Compound & Space group & System & Method & Remark & Result \\
\hline
BaPt₂Zn₂ intermetallic & I4/mmm, No. 139 & at 3 gigapascals & HISS & - & lowest optical phonon at the zone centre (negative if imaginary) 63.21 cm⁻¹ \\
Sc₂HfCu intermetallic & P4/mmm, No. 123 & - & MACE-MPA-0 (machine-learned potential) & - & lowest optical phonon at the zone centre (negative if imaginary) 96.39 cm⁻¹ \\
Tl₂SCl₆ & Fm-3m, No. 225 & - & vdW-DF-C09 & - & lowest optical phonon at the zone centre (negative if imaginary) 42.68 cm⁻¹ \\
Ta₂CrCo intermetallic & Fm-3m, No. 225 & - & GGA-PBEsol & - & lowest optical phonon at the zone centre (negative if imaginary) 161.7 cm⁻¹ \\
BaMgPd₂Zn₂ intermetallic & P-3m1, No. 164 & - & PET-OMat-S (machine-learned potential) & - & lowest optical phonon at the zone centre (negative if imaginary) 60.03 cm⁻¹ \\
Zn₂OCl₂ & P-3m1, No. 164 & - & rVV10 & - & lowest optical phonon at the zone centre (negative if imaginary) -124.3 cm⁻¹ \\
Ta4Mo & R-3m & +2.25% uniaxial strain along [11-20] & r²SCAN & - & lowest optical phonon at the zone centre (negative if imaginary) 120.2 cm⁻¹ \\
BaAuPb3 & I4mm & - & r²SCAN & - & lowest optical phonon at the zone centre (negative if imaginary) 28.52 cm⁻¹ \\
SrLa2SnO6 & R3 & at 4 GPa & r²SCAN & - & lowest optical phonon at the zone centre (negative if imaginary) 97.39 cm⁻¹; mean electronic relative permittivity 4.067; long-wavelength refractive index (mean over directions) 2.017; birefringence (extraordinary less ordinary index) -0.077 \\
cesium rubidium potassium fluoride Cs₂RbKF₄ & P2/m, No. 10 & - & HSE12s & - & lowest optical phonon at the zone centre (negative if imaginary) 46.21 cm⁻¹ \\
Ni3Sn & Pm-3m & on the lattice of Ni3Ga & PET-OMat-S (machine-learned potential) & - & lowest optical phonon at the zone centre (negative if imaginary) 179.5 cm⁻¹ \\
HgGaBr4 & P-1 & at 1.5 GPa & HSE06+D3(BJ) & - & lowest optical phonon at the zone centre (negative if imaginary) 22.00 cm⁻¹ \\
HfNb₂Au₉ intermetallic & P-3m1, No. 164 & same cell size and shape as Nb₂VAu₉ & GGA-PBEsol & doubtful: a missing or small moment may come from starting with too little spin, or none & lowest optical phonon at the zone centre (negative if imaginary) 12.42 cm⁻¹ \\
SnSiO₄ & C222₁, No. 20 & - & SevenNet-0+D3(BJ) (machine-learned potential) & - & lowest optical phonon at the zone centre (negative if imaginary) 61.52 cm⁻¹ \\
VPt₅ intermetallic & Cmmm, No. 65 & - & HSE & - & lowest optical phonon at the zone centre (negative if imaginary) 95.62 cm⁻¹ \\
CoNiAl₂ intermetallic & Cm, No. 8 & - & GGA-PBEsol & - & lowest optical phonon at the zone centre (negative if imaginary) 153.4 cm⁻¹; electron-phonon coupling constant λ 0.237; electrons' mean free path at 300 K 9.390 nm \\